Computed values

RPBE predicts that Ni substituting for Si at the asymmetric 104° grain boundary (2 -3 5)/(-1 0 -1) in MnP-type NiSi (lowest arrangement found, 1.58 antisite atoms per nm²) (remark: not checked against measurements; may depend on the cell's size) has a segregation energy from a substitutional site in bulk NiSi (negative if bound) (mean per antisite atom) of -1.74 eV.